First-principles data

[HSE06] P_ad on free-standing ML 2H-MoS2 (remark: the same atoms are lower as another defect; such sites, shapes and spins missed their lab check): P height above the top atomic layer in charge state 0 = 2.01 angstrom, Bader partial charge on the P atom, cell charge 0 = 0.35 e, net spin polarization N_↑ − N_↓ in the -1 charge state = 0.0 μB, shortest P–S interatomic distance at charge -1 = 1.94 angstrom, P height above the top atomic layer in charge state -1 = 1.98 angstrom, Bader partial charge on the P atom, cell charge -1 = 0.27 e